gaseous MoCpCl(CO)2, name: dicarbonylchloro(cyclopentadienyl)molybdenum | binary-encounter-Bethe (BEB) theory on G0W0 levels//ωB97X-D3(BJ) (remark: not checked against measurements; a ground state's spin is unsure) | electron-impact TICS at 8 eV: 0.117 Å² | electron-impact TICS at 10 eV: 0.794 Å² | electron-impact TICS at 12 eV: 2.12 Å² | electron-impact TICS at 15 eV: 4.86 Å² | electron-impact TICS at 20 eV: 10.5 Å² | electron-impact TICS at 30 eV: 18.7 Å²
gaseous GeMe3(Me-amd), name: (N,N'-dimethylacetamidinato)trimethylgermane | binary-encounter-Bethe (BEB) theory on G0W0 levels//ωB97X-D3(BJ) (remark: not checked against measurements) | electron-impact TICS at 8 eV: 0.0224 Å² | electron-impact TICS at 10 eV: 0.542 Å² | electron-impact TICS at 12 eV: 1.71 Å² | electron-impact TICS at 15 eV: 4.59 Å² | electron-impact TICS at 20 eV: 11.4 Å² | electron-impact TICS at 30 eV: 21.0 Å²